compound, space group, system, functional, result, measured
sphalerite zinc selenide, -, "under uniaxial strain of +2% in the [111] direction, other dimensions fixed", B3PW91, calculated minimum direct band gap 2.404 eV, "unstrained ZnSe (zincblende, F-43m): band gap 2.7 eV (298 K)"
ordered Zr0.6Ti0.4N, #139, -, GGA-PBE, cell volume per atom 11 A^3/atom, -
Y2ScAlN4, #160, -, GGA-PBEsol, calculated density 5.284 g/cm^3; average nearest-neighbour interatomic distance 2.268 angstrom; lattice parameter a 3.250 angstrom; lattice constant c 31.52 angstrom; average of the 6 shortest interatomic distances from the Al site 2.180 angstrom, -
1:2 ordered perovskite barium magnesium niobate, -, under uniaxial strain of -3.6% in the [0001] direction, r²SCAN, conduction-band effective mass 0.76 m₀, -